## dicalcium ruthenate (I4/mmm)
GGA-PBEsol results
density of states within about 0.2 eV of the Fermi level: 0.446 states/eV per atom

## ZnRhSi₂ (P4/nmm)
PET-OMAD-S (machine-learned potential) results
lowest optical phonon at the zone centre (negative if imaginary): 73.03 cm⁻¹

## NiAgF₄ (Cmmm)
PBEsol+SOC results
computed band gap: 0.00 eV

## Ti2Mo2C3 (R-3m)
r²SCAN results
volume: 11.5 Å³/atom

## antiperovskite Li₃SeH, (111) in-plane biaxial strain of +1%, no out-of-plane cell relaxation
SG4 results
computed band gap: 3.34 eV

## Zr2VNiGe2 (P-4m2)
DFT-LDA results
transverse speed of sound in a polycrystal: 3.149 km/s
elastic Debye temperature: 418.8 K

## HfTiAg (I4mm)
MS-PBEl results
formation energy: -0.12 eV/atom

## MgCd₂ZnSe₄ (P-42m)
GAM results
remark: doubtful
static dielectric constant: 11.1

## Zr₃TaC₂ (C2/m)
r²SCAN results
formation energy: -0.71 eV/atom

## Co₆PdGe₄ (P3m1)
HSE results
density of states within about 0.4 eV of the Fermi level: 0.255 states/eV per atom
spin polarisation near the Fermi level: -7.65 %
largest spin moment on one atom: 2.045 μB

## AuPd2CuSn2 (P3m1)
r²SCAN+D3(BJ)+SOC results
density of states within about 0.2 eV of the Fermi level: 0.283 states/eV per atom

## Ruddlesden–Popper Sr₃V₂O₇ (I4/mmm)
PET-OMat-S (machine-learned potential) results
volume: 13.1 Å³/atom

## Ta4CrFe3 (P4/mmm)
r²SCAN results
density of states within about 0.4 eV of the Fermi level: 0.715 states/eV per atom
spin polarisation near the Fermi level: 22.25 %
largest spin moment on one atom: 1.745 μB

## Fe₂CoNiGe₈ (Immm), +1.6% (010) biaxial strain
AM05 results
net magnetic moment: 0.10 μB/atom

## Ni₂AgAl₄ (R-3m)
GGA-PBEsol results
remark: without LO-TO splitting
highest zone-center phonon frequency: 328 cm-1

## Ga₆AlN₂As₅ (Cm)
r²SCAN results
formation energy: -0.36 eV/atom

## Sc₄IrAu₂Zn (R-3m)
HSE results
computed band gap: 0.00 eV

## Rh₄Pt₃ (Imm2)
RPA@r²SCAN results
remark: doubtful: it includes the strain energy of another functional's geometry
formation energy: -0.01 eV/atom

## Hf₃TiS₂Se₆ (C2/m)
BEEF-vdW results
remark: doubtful: it includes the strain energy of another functional's geometry
formation energy: -1.33 eV/atom

## UPt₂Sn (P6₃/mmc), (0001) in-plane biaxial strain of +2.4%, no out-of-plane cell relaxation
GGA-PBEsol results
density of states within about 0.2 eV of the Fermi level: 1.744 states/eV per atom
spin polarisation near the Fermi level: 48.03 %
largest spin moment on one atom: 1.373 μB
energy relative to the unstrained cell: 23.17 meV/atom
mean in-plane stress, positive in tension: 6.698 GPa

## KRuAlH₆ (P312)
r²SCAN results
volume: 11.3 Å³/atom

## Fe₁₃Ge₃ (Pm-3m), +0.75% (001) biaxial strain
HSE results
net magnetic moment: 2.22 μB/atom

## Pt₅ZnSi (P4/mmm)
GGA-PBEsol results
volume: 14.9 Å³/atom

## Ta7Fe (I4/mmm)
PET-OMat-S (machine-learned potential) results
bulk modulus: 193 GPa

## SrV₁₀O₁₅ (Cmce)
MACE-MPA-0 (machine-learned potential) results
remark: doubtful: it relaxed to a cell whose proportions differ from the given one's by over 8%
lowest optical phonon at the zone centre (negative if imaginary): -187.2 cm⁻¹

## K₂SiAsP (Ima2), under uniaxial strain of -2.4% in the [001] direction, other dimensions fixed
HSE results
mean distance to the nearest neighbour: 2.722 Å
shortest distance from As to its first shell of neighbours: 2.368 Å
longest distance from As to its first shell of neighbours: 2.368 Å

## Mg₂ZnHgSSe₃ (Pm), at 4 gigapascals
r²SCAN results
hole mass (harmonic mean over directions): 0.358 m_e

## La4SnPbO10 (P2/m), +4.5% uniaxial strain along [010], other dimensions held
DFT-LDA results
mean electron effective mass: 0.33 m_e

## orthorhombic antiperovskite Ca₃SiO (Pnma)
HSE results
longest distance from Si to its first shell of neighbours: 3.570 Å

## Mn₂Au₃ (I4/mmm), (001) in-plane biaxial strain of +3%, no out-of-plane cell relaxation
DFT-LDA results
net magnetic moment: 1.59 μB/atom

## Sc3YGaN5 (Imm2)
r²SCAN results
computed band gap: 0.89 eV

## PbAl₂S₄ (I422)
HSE12s results
computed smallest direct gap: 3.255 eV